Crystal  Space group  System  Method  Remark  Result
low-density non-crystalline InGaZnO$_{4}$ (mass density 5.53 g/cm³)  -  O atom (bonded to 1 In, 1 Ga and 2 Zn; 3.09 Å from the defect) at interstitial H (charge -1; as H on metal; nearest metals Zn at 1.7 Å, Zn at 1.9 Å, Zn at 2.1 Å, Ga at 2.7 Å and Zn at 2.7 Å)  DFT (r2SCAN)  not checked against measurements; a learned potential made the glass; usually not the lowest form at this charge; without the cell's charged background, about 0.2 eV higher per unit of positive charge; with the core hole its sign may differ  initial-state O 1s core-level binding energy shift relative to the O average in the defect-free film -0.20 eV; O 1s binding energy shift without final-state effects, relative to the same atom in the absence of the defect -0.12 eV
cubic CoSi  P2$_{1}$3  Ta$_{Si}$ center  RPBE  not checked against measurements  formation energy relative to the most stable Ta site in the extreme Co-rich limit, where a native defect has zero formation energy 0.00 eV; formation energy relative to the most stable Ta site in the extreme Si-rich limit, where a native defect has zero formation energy 0.29 eV; formation energy relative to the most stable Ta site, at the midpoint of the chemical potential range 0.00 eV
reactant complex of the gas-phase oxidative addition Ir(MeCp) + SiH2Cl2 → IrH(SiHCl2)(MeCp)  -  triplet  PBE0-D3(BJ)//ωB97X-D3(BJ)  not checked against measurements; strong spin-orbit coupling is left out  enthalpy change from the free reactants at 298 K -120.4 kJ/mol
adsorbed AlH$_{2}$(N(CH$_{3}$)$_{3}$) on Mo(110)  -  -  rev-vdW-DF2  some starts fell apart, so it may be short-lived  Bader charge on the adsorbate (net) 0.18 e; adsorbate-induced work function change, one adsorbate per 1.12 nm² -1.92 eV; highest harmonic vibrational frequency of the adsorbate 3043 1/cm
gas-phase dissociative electron attachment e⁻ + Ga(iPr)2 → Ga(iPr) + iPr⁻  -  -  CCSD(T)//ωB97X-D3(BJ)  not checked against measurements  thermodynamic threshold (T = 0 K) 1.34 eV
Al(CH$_{3}$)$_{3}$Cl* dissociation to Al(CH$_{3}$)$_{3}$* + Cl* at the (111) surface of rhodium  -  -  harmonic transition-state theory on r2SCAN+rVV10//rev-vdW-DF2  the same calculation in rev-vdW-DF2 missed its lab check on barriers; a pose with a barely broken bond is lower; an earlier saddle may be higher; the saddle is mainly another motion than the bond's breaking; the slab's lower magnetic state isn't used; further bonds break past the saddle  lg(k$_{fwd}$/s⁻¹) at 200 °C 9.7; lg(k$_{fwd}$/s⁻¹) at 300 °C 10.3; lg(k$_{fwd}$/s⁻¹) at 400 °C 10.7
Cl on S's site in free-standing monolayer 1T-HfS2  -  -  rev-vdW-DF2  a shallow level, mostly set by the cell's size; depends on the cell's size; such values missed their lab check  ε(+1/0) − E$_{v}$ 1.00 eV; donor ionization energy (+1/0) 0.23 eV; vacuum-referenced (+1/0) charge transition level -5.52 eV
diamond cubic Si  Fd-3m  C on Si's site next to interstitial F, charge -1, atom: Si with 1 F at 1.89 Å, 1 C at 2.07 Å and 3 Si at 2.42 to 2.46 Å, 1.9 Å from the defect  HSE06 ΔSCF on r2SCAN geometries  such values missed their lab check; one k-point can split like atoms by about 0.3 eV; the frozen core may make Si's shifts 10 to 20% too large  Si 2p core-electron binding energy shift (ΔCEBE) relative to the pristine lattice 0.64 eV